Within PBEsol on HSE06 geometries, a Si dangling bond (backed by three Si, a centre of the Pb family) (charge 0; spin moment 1 μB; 1.1 Å into the Si from the interface; nearest its centre are Si at 0.0 Å, Si at 2.3 Å and Si at 2.3 Å) in a stack of SiO₂-covered Si(111) (model #2) (remark: atoms' shifts narrowly missed their lab check; one small model of the interface) is found to have a defect-induced initial-state Si 2p core-level shift for one atom 3.9 Å from the defect center of 0.00 eV and a defect-induced initial-state O 1s core-level shift for one atom 4.1 Å from the defect center of 0.01 eV.